Relaxed structures from a DFT study of an ordered alloy with Li on 1 of 16 Mo sites in Mo (Im-3m); neutral Mo15Li cell of symmetry Pm-3m, in tension along [100]

They can include metastable forms, forms that only their symmetry keeps from distorting, and reference structures, such as a clean host or a free molecule. Many lattices were held, and may come from another functional.

The crystal with its guest (Mo15Li), relaxed in r2SCAN with the lattice free:
{"group": "Pm-3m", "cell": {"a": 6.278}, "sites": [["Li", "1a", 0, 0, 0], ["Mo", "1b", 0.5, 0.5, 0.5], ["Mo", "3c", 0, 0.5, 0.5], ["Mo", "3d", 0, 0, 0.5], ["Mo", "8g", 0.2512, 0.2512, 0.2512]]}

The crystal with its guest (Mo15Li), relaxed in r2SCAN with its tensile strain held at 1% and its other strains free:
{"group": "P4/mmm", "cell": {"a": 6.262, "c": 6.34}, "sites": [["Li", "1a", 0, 0, 0], ["Mo", "1b", 0, 0, 0.5], ["Mo", "1c", 0.5, 0.5, 0], ["Mo", "1d", 0.5, 0.5, 0.5], ["Mo", "2e", 0, 0.5, 0.5], ["Mo", "2f", 0, 0.5, 0], ["Mo", "8r", 0.2512, 0.2512, 0.2514]]}

The crystal with its guest (Mo15Li), relaxed in r2SCAN with its tensile strain held at 2.5% and its other strains free:
{"group": "P4/mmm", "cell": {"a": 6.237, "c": 6.434}, "sites": [["Li", "1a", 0, 0, 0], ["Mo", "1b", 0, 0, 0.5], ["Mo", "1c", 0.5, 0.5, 0], ["Mo", "1d", 0.5, 0.5, 0.5], ["Mo", "2e", 0, 0.5, 0.5], ["Mo", "2f", 0, 0.5, 0], ["Mo", "8r", 0.2512, 0.2512, 0.2518]]}

The crystal with its guest (Mo15Li), relaxed in r2SCAN with its tensile strain held at 5% and its other strains free:
{"group": "P4/mmm", "cell": {"a": 6.198, "c": 6.591}, "sites": [["Li", "1a", 0, 0, 0], ["Mo", "1b", 0, 0, 0.5], ["Mo", "1c", 0.5, 0.5, 0], ["Mo", "1d", 0.5, 0.5, 0.5], ["Mo", "2e", 0, 0.5, 0.5], ["Mo", "2f", 0, 0.5, 0], ["Mo", "8r", 0.251, 0.251, 0.2525]]}

The crystal with its guest (Mo15Li), relaxed in r2SCAN with its tensile strain held at 7.5% and its other strains free:
{"group": "P4/mmm", "cell": {"a": 6.157, "c": 6.748}, "sites": [["Li", "1a", 0, 0, 0], ["Mo", "1b", 0, 0, 0.5], ["Mo", "1c", 0.5, 0.5, 0], ["Mo", "1d", 0.5, 0.5, 0.5], ["Mo", "2e", 0, 0.5, 0.5], ["Mo", "2f", 0, 0.5, 0], ["Mo", "8r", 0.2508, 0.2508, 0.2531]]}

The crystal with its guest (Mo15Li), relaxed in r2SCAN with its tensile strain held at 10% and its other strains free:
{"group": "P4/mmm", "cell": {"a": 6.114, "c": 6.905}, "sites": [["Li", "1a", 0, 0, 0], ["Mo", "1b", 0, 0, 0.5], ["Mo", "1c", 0.5, 0.5, 0], ["Mo", "1d", 0.5, 0.5, 0.5], ["Mo", "2e", 0, 0.5, 0.5], ["Mo", "2f", 0, 0.5, 0], ["Mo", "8r", 0.2505, 0.2505, 0.2536]]}

The crystal with its guest (Mo15Li), relaxed in r2SCAN with its tensile strain held at 12.5% and its other strains free:
{"group": "P4/mmm", "cell": {"a": 6.068, "c": 7.062}, "sites": [["Li", "1a", 0, 0, 0], ["Mo", "1b", 0, 0, 0.5], ["Mo", "1c", 0.5, 0.5, 0], ["Mo", "1d", 0.5, 0.5, 0.5], ["Mo", "2e", 0, 0.5, 0.5], ["Mo", "2f", 0, 0.5, 0], ["Mo", "8r", 0.25, 0.25, 0.2545]]}

The crystal with its guest (Mo15Li), relaxed in r2SCAN with its tensile strain held at 15% and its other strains free:
{"group": "P4/mmm", "cell": {"a": 6.013, "c": 7.219}, "sites": [["Li", "1a", 0, 0, 0], ["Mo", "1b", 0, 0, 0.5], ["Mo", "1c", 0.5, 0.5, 0], ["Mo", "1d", 0.5, 0.5, 0.5], ["Mo", "2e", 0, 0.5, 0.5], ["Mo", "2f", 0, 0.5, 0], ["Mo", "8r", 0.2494, 0.2494, 0.2556]]}

The crystal with its guest (Mo15Li), relaxed in r2SCAN with its tensile strain held at 17.5% and its other strains free:
{"group": "P4/mmm", "cell": {"a": 5.947, "c": 7.376}, "sites": [["Li", "1a", 0, 0, 0], ["Mo", "1b", 0, 0, 0.5], ["Mo", "1c", 0.5, 0.5, 0], ["Mo", "1d", 0.5, 0.5, 0.5], ["Mo", "2e", 0, 0.5, 0.5], ["Mo", "2f", 0, 0.5, 0], ["Mo", "8r", 0.2491, 0.2491, 0.2562]]}

The crystal with its guest (Mo15Li), relaxed in r2SCAN with its tensile strain held at 16.25% and its other strains free:
{"group": "P4/mmm", "cell": {"a": 5.982, "c": 7.298}, "sites": [["Li", "1a", 0, 0, 0], ["Mo", "1b", 0, 0, 0.5], ["Mo", "1c", 0.5, 0.5, 0], ["Mo", "1d", 0.5, 0.5, 0.5], ["Mo", "2e", 0, 0.5, 0.5], ["Mo", "2f", 0, 0.5, 0], ["Mo", "8r", 0.2491, 0.2491, 0.256]]}

The crystal with its guest (Mo15Li), relaxed in r2SCAN with its tensile strain held at 13.89% and its other strains free:
{"group": "P4/mmm", "cell": {"a": 6.038, "c": 7.149}, "sites": [["Li", "1a", 0, 0, 0], ["Mo", "1b", 0, 0, 0.5], ["Mo", "1c", 0.5, 0.5, 0], ["Mo", "1d", 0.5, 0.5, 0.5], ["Mo", "2e", 0, 0.5, 0.5], ["Mo", "2f", 0, 0.5, 0], ["Mo", "8r", 0.2497, 0.2497, 0.2551]]}

The crystal with its guest (Mo15Li), relaxed in PBEsol with the lattice free:
{"group": "Pm-3m", "cell": {"a": 6.235}, "sites": [["Li", "1a", 0, 0, 0], ["Mo", "1b", 0.5, 0.5, 0.5], ["Mo", "3c", 0, 0.5, 0.5], ["Mo", "3d", 0, 0, 0.5], ["Mo", "8g", 0.2509, 0.2509, 0.2509]]}

The crystal with its guest (Mo15Li), relaxed in PBEsol with its tensile strain held at 1% and its other strains free:
{"group": "P4/mmm", "cell": {"a": 6.219, "c": 6.298}, "sites": [["Li", "1a", 0, 0, 0], ["Mo", "1b", 0, 0, 0.5], ["Mo", "1c", 0.5, 0.5, 0], ["Mo", "1d", 0.5, 0.5, 0.5], ["Mo", "2e", 0, 0.5, 0.5], ["Mo", "2f", 0, 0.5, 0], ["Mo", "8r", 0.251, 0.251, 0.2512]]}

The crystal with its guest (Mo15Li), relaxed in PBEsol with its tensile strain held at 2.5% and its other strains free:
{"group": "P4/mmm", "cell": {"a": 6.194, "c": 6.391}, "sites": [["Li", "1a", 0, 0, 0], ["Mo", "1b", 0, 0, 0.5], ["Mo", "1c", 0.5, 0.5, 0], ["Mo", "1d", 0.5, 0.5, 0.5], ["Mo", "2e", 0, 0.5, 0.5], ["Mo", "2f", 0, 0.5, 0], ["Mo", "8r", 0.251, 0.251, 0.2515]]}

The crystal with its guest (Mo15Li), relaxed in PBEsol with its tensile strain held at 5% and its other strains free:
{"group": "P4/mmm", "cell": {"a": 6.153, "c": 6.547}, "sites": [["Li", "1a", 0, 0, 0], ["Mo", "1b", 0, 0, 0.5], ["Mo", "1c", 0.5, 0.5, 0], ["Mo", "1d", 0.5, 0.5, 0.5], ["Mo", "2e", 0, 0.5, 0.5], ["Mo", "2f", 0, 0.5, 0], ["Mo", "8r", 0.2509, 0.2509, 0.252]]}

The crystal with its guest (Mo15Li), relaxed in PBEsol with its tensile strain held at 7.5% and its other strains free:
{"group": "P4/mmm", "cell": {"a": 6.112, "c": 6.703}, "sites": [["Li", "1a", 0, 0, 0], ["Mo", "1b", 0, 0, 0.5], ["Mo", "1c", 0.5, 0.5, 0], ["Mo", "1d", 0.5, 0.5, 0.5], ["Mo", "2e", 0, 0.5, 0.5], ["Mo", "2f", 0, 0.5, 0], ["Mo", "8r", 0.2507, 0.2507, 0.2525]]}

The crystal with its guest (Mo15Li), relaxed in PBEsol with its tensile strain held at 10% and its other strains free:
{"group": "P4/mmm", "cell": {"a": 6.068, "c": 6.859}, "sites": [["Li", "1a", 0, 0, 0], ["Mo", "1b", 0, 0, 0.5], ["Mo", "1c", 0.5, 0.5, 0], ["Mo", "1d", 0.5, 0.5, 0.5], ["Mo", "2e", 0, 0.5, 0.5], ["Mo", "2f", 0, 0.5, 0], ["Mo", "8r", 0.2505, 0.2505, 0.2529]]}

The crystal with its guest (Mo15Li), relaxed in PBEsol with its tensile strain held at 15% and its other strains free:
{"group": "P4/mmm", "cell": {"a": 5.959, "c": 7.171}, "sites": [["Li", "1a", 0, 0, 0], ["Mo", "1b", 0, 0, 0.5], ["Mo", "1c", 0.5, 0.5, 0], ["Mo", "1d", 0.5, 0.5, 0.5], ["Mo", "2e", 0, 0.5, 0.5], ["Mo", "2f", 0, 0.5, 0], ["Mo", "8r", 0.2496, 0.2496, 0.2542]]}

The crystal with its guest (Mo15Li), relaxed in PBEsol with its tensile strain held at 12.5% and its other strains free:
{"group": "P4/mmm", "cell": {"a": 6.018, "c": 7.015}, "sites": [["Li", "1a", 0, 0, 0], ["Mo", "1b", 0, 0, 0.5], ["Mo", "1c", 0.5, 0.5, 0], ["Mo", "1d", 0.5, 0.5, 0.5], ["Mo", "2e", 0, 0.5, 0.5], ["Mo", "2f", 0, 0.5, 0], ["Mo", "8r", 0.25, 0.25, 0.2537]]}

The crystal with its guest (Mo15Li), relaxed in RPBE with the lattice free:
{"group": "Pm-3m", "cell": {"a": 6.328}, "sites": [["Li", "1a", 0, 0, 0], ["Mo", "1b", 0.5, 0.5, 0.5], ["Mo", "3c", 0, 0.5, 0.5], ["Mo", "3d", 0, 0, 0.5], ["Mo", "8g", 0.2511, 0.2511, 0.2511]]}

The crystal with its guest (Mo15Li), relaxed in RPBE with its tensile strain held at 1% and its other strains free:
{"group": "P4/mmm", "cell": {"a": 6.312, "c": 6.391}, "sites": [["Li", "1a", 0, 0, 0], ["Mo", "1b", 0, 0, 0.5], ["Mo", "1c", 0.5, 0.5, 0], ["Mo", "1d", 0.5, 0.5, 0.5], ["Mo", "2e", 0, 0.5, 0.5], ["Mo", "2f", 0, 0.5, 0], ["Mo", "8r", 0.2512, 0.2512, 0.2514]]}

The crystal with its guest (Mo15Li), relaxed in RPBE with its tensile strain held at 2.5% and its other strains free:
{"group": "P4/mmm", "cell": {"a": 6.287, "c": 6.486}, "sites": [["Li", "1a", 0, 0, 0], ["Mo", "1b", 0, 0, 0.5], ["Mo", "1c", 0.5, 0.5, 0], ["Mo", "1d", 0.5, 0.5, 0.5], ["Mo", "2e", 0, 0.5, 0.5], ["Mo", "2f", 0, 0.5, 0], ["Mo", "8r", 0.2511, 0.2511, 0.2517]]}

The crystal with its guest (Mo15Li), relaxed in RPBE with its tensile strain held at 5% and its other strains free:
{"group": "P4/mmm", "cell": {"a": 6.246, "c": 6.645}, "sites": [["Li", "1a", 0, 0, 0], ["Mo", "1b", 0, 0, 0.5], ["Mo", "1c", 0.5, 0.5, 0], ["Mo", "1d", 0.5, 0.5, 0.5], ["Mo", "2e", 0, 0.5, 0.5], ["Mo", "2f", 0, 0.5, 0], ["Mo", "8r", 0.251, 0.251, 0.2524]]}

The crystal with its guest (Mo15Li), relaxed in RPBE with its tensile strain held at 7.5% and its other strains free:
{"group": "P4/mmm", "cell": {"a": 6.204, "c": 6.803}, "sites": [["Li", "1a", 0, 0, 0], ["Mo", "1b", 0, 0, 0.5], ["Mo", "1c", 0.5, 0.5, 0], ["Mo", "1d", 0.5, 0.5, 0.5], ["Mo", "2e", 0, 0.5, 0.5], ["Mo", "2f", 0, 0.5, 0], ["Mo", "8r", 0.2508, 0.2508, 0.2529]]}

The crystal with its guest (Mo15Li), relaxed in RPBE with its tensile strain held at 10% and its other strains free:
{"group": "P4/mmm", "cell": {"a": 6.161, "c": 6.961}, "sites": [["Li", "1a", 0, 0, 0], ["Mo", "1b", 0, 0, 0.5], ["Mo", "1c", 0.5, 0.5, 0], ["Mo", "1d", 0.5, 0.5, 0.5], ["Mo", "2e", 0, 0.5, 0.5], ["Mo", "2f", 0, 0.5, 0], ["Mo", "8r", 0.2505, 0.2505, 0.2534]]}

The crystal with its guest (Mo15Li), relaxed in RPBE with its tensile strain held at 12.5% and its other strains free:
{"group": "P4/mmm", "cell": {"a": 6.112, "c": 7.119}, "sites": [["Li", "1a", 0, 0, 0], ["Mo", "1b", 0, 0, 0.5], ["Mo", "1c", 0.5, 0.5, 0], ["Mo", "1d", 0.5, 0.5, 0.5], ["Mo", "2e", 0, 0.5, 0.5], ["Mo", "2f", 0, 0.5, 0], ["Mo", "8r", 0.2501, 0.2501, 0.2543]]}

The crystal with its guest (Mo15Li), relaxed in RPBE with its tensile strain held at 15% and its other strains free:
{"group": "P4/mmm", "cell": {"a": 6.054, "c": 7.277}, "sites": [["Li", "1a", 0, 0, 0], ["Mo", "1b", 0, 0, 0.5], ["Mo", "1c", 0.5, 0.5, 0], ["Mo", "1d", 0.5, 0.5, 0.5], ["Mo", "2e", 0, 0.5, 0.5], ["Mo", "2f", 0, 0.5, 0], ["Mo", "8r", 0.2496, 0.2496, 0.2553]]}

The crystal with its guest (Mo15Li), relaxed in RPBE with its tensile strain held at 17.5% and its other strains free:
{"group": "P4/mmm", "cell": {"a": 5.98, "c": 7.436}, "sites": [["Li", "1a", 0, 0, 0], ["Mo", "1b", 0, 0, 0.5], ["Mo", "1c", 0.5, 0.5, 0], ["Mo", "1d", 0.5, 0.5, 0.5], ["Mo", "2e", 0, 0.5, 0.5], ["Mo", "2f", 0, 0.5, 0], ["Mo", "8r", 0.2497, 0.2497, 0.2545]]}

The crystal with its guest (Mo15Li), relaxed in RPBE with its tensile strain held at 13.3% and its other strains free:
{"group": "P4/mmm", "cell": {"a": 6.094, "c": 7.17}, "sites": [["Li", "1a", 0, 0, 0], ["Mo", "1b", 0, 0, 0.5], ["Mo", "1c", 0.5, 0.5, 0], ["Mo", "1d", 0.5, 0.5, 0.5], ["Mo", "2e", 0, 0.5, 0.5], ["Mo", "2f", 0, 0.5, 0], ["Mo", "8r", 0.2499, 0.2499, 0.2547]]}
